DFT results

DFT-r2SCAN run on B4Co2LaNi2 (P-4, #81) finished: formation enthalpy = -0.37 eV atom⁻¹
DFT-PBE run on Cu4S4Ti (R3m, #160) finished: formation enthalpy = -0.62 eV atom⁻¹